compound; space group; case; theory; result
Au2KP; I-42d, tetragonal; -1.5% equibiaxial strain in (001); B3LYP; computed band-gap energy 1.78 eV
Ga5In2P6Sb; R3m, rhombohedral; -; PET-OMat-S (machine-learned potential); B0 63 GPa